Computed values

With CHGNet 0.3.0 (machine-learned potential), we obtain for cubic cesium germanium tribromide a bulk modulus of 21 GPa.